Simulation summary

Crystal, Case, Functional, Remark, ¹¹⁵In nuclear quadrupole coupling constant (C_Q) [MHz], Quadrupole asymmetry parameter η
underdense amorphous InGaZnO4 of density 5.53 g/cm³, "In atom (with a share of the trapped electrons; neighbours O at 2.13, 2.17, 2.21 and 2.27 Å; nearest metal In at 2.76 Å; 2.05 Å from the defect) at an O vacancy (charge 0; the missing O was bonded to 4 In; nearest metals In at 2.0 Å, In at 2.1 Å, In at 2.5 Å, In at 2.5 Å and Ga at 3.5 Å)", DFT-r2SCAN, "such values missed their lab check, which had only other elements; a learned potential made the glass", 240, 0.84